Computed values

PBE0-D3(BJ) on r2SCAN+rVV10 geometries predicts that the reaction La-O + H2 → La-H + H-O of one molecule with one La-O bond in La<sub>2</sub>Si<sub>2</sub>O<sub>7</sub> in non-crystalline form (at the bond site of the lowest-energy saddle point identified) (remark: barely checked against measurements; a learned potential made the glass; probably about 0.2 eV too low, to judge by coupled cluster on molecules; the search is unsure in glasses with a metal; the attacked bond doesn't fully break; includes the molecule's move from another atom, where it may react more easily) has an activation barrier (from the molecule's lowest state beside the bond) of 0.35 eV.
r2SCAN+rVV10 gives the etch step (*Ge)3GeBr + H2O(g) → (*Ge)2GeBr(OH) + *GeH (H2O breaking the Ge-Ge back bond) on Ge(111) capped by a monolayer of H, one on each topmost Ge (1.25 nm² surface cell) (remark: this method missed its lab check on barriers) an activation barrier (from the adsorbed state) of 2.25 eV, a transition-state energy (relative to the separated reactants) of 2.04 eV and a reverse barrier of 1.19 eV.
rev-vdW-DF2//r2SCAN+rVV10 gives the etch step H(g) → H (on the site's neighbour N), with the surface's Si-N parted (the first reaction of H• near the Si-N back bond of (*N)2SiF2; once the site has reacted with 1 HF) on a-Si<sub>3</sub>N<sub>4</sub> (4.3 F nm⁻², 4.3 NH nm⁻²) (near the site: one N that starts bonded to Si at 1.72, Si at 1.74 and Si at 1.77 Å, 1.16 nm² cell) (remark: r2SCAN+rVV10 missed its lab check on barriers; another bond may react more easily; its edge-sharing tetrahedra may be unusually reactive; one patch of a glass that a learned potential made; one site of one small amorphous model; semilocal DFT tends to lower or remove radicals' barriers; the surface is metastable, as it has a lower form) an activation barrier (from the adsorbed state) of 0.40 eV, a transition-state energy (relative to the separated reactants) of 0.29 eV, a reverse barrier of 0.68 eV and an overall barrier (largest rise from any state to a later one) of 0.40 eV.
rev-vdW-DF2//r2SCAN+rVV10 predicts that the etch step (*O)3SiF + HF(g) + MeOH(g) → (*O)2SiF2 + *OH + CH3OH(g) (HF breaking the Si-O back bond, with MeOH as the proton's relay) on amorphous SiO<sub>2</sub> surface bearing 4.1 OH per square nanometer (Si site with initial bond lengths Si-F 1.58 Å and Si-O 1.60, 1.61, 1.63 Å, breaking the 1.63 Å bond, 1.45 nm² cell) (remark: r2SCAN+rVV10 missed its lab check on barriers; one patch of a glass that a learned potential made; one site of one small amorphous model; the reference surface relaxed to a lower form; the surface is metastable, as it has a lower form) has an activation barrier (from the adsorbed state) of 0.67 eV, a transition-state energy (relative to the separated reactants) of -0.65 eV, a reverse barrier (from the adsorbed products) of 1.34 eV and an overall barrier (largest rise from any state to a later one, desorption included) of 0.71 eV.